Computed values

Q: What does r2SCAN+U give for Y2FeGaO6 in P21/c?
A: The V/N is 11.2 Å³/atom.

Task: estimate the G0W0 from r2SCAN result for calcium bismuth tantalate in I4/mmm (start: r²SCAN).
Answer: lowest direct QP gap from one-shot GW starting from r2SCAN 4.30 eV and difference between the direct and fundamental band gaps (G0W0 from r2SCAN) 0.58 eV

Q: What does HSE give for KHg(OCN)3 in Pnma?
A: The formation energy per atom is -0.57 eV/atom.

Task: estimate the r²SCAN result for the (5 3 0) face of Mg2Cd3Se5 in Cmc21.
Answer: surface energy σ 0.40 J m⁻²

Task: estimate the r²SCAN result for TcFe6Si in Cmmm.
Answer: bulk modulus 176 GPa

Q: What does r2SCAN, from the optical spectrum give for Mg3Au2In in P-3m1?
A: The Drude plasma frequency is 6.89 eV.

Q: What does r2SCAN, from the optical spectrum give for Ba2TmCu3O7 in Pmmm?
A: The Drude plasma frequency is 2.23 eV.

Q: What does r2SCAN+rVV10 give for LN-type zinc metatitanate?
A: The net magnetic moment μ is 0.00 μB/atom.